Calculated properties

compound & space group & theory & remark & energy of mixing from MgBeSi2As4 and MgBeSi2P4 in the I-4 structure [meV/atom] \\
\hline
MgBeSi2AsP3 & P1 & optB86b-vdW & doubtful: it includes the strain energy of another functional's geometry & 3.354 \\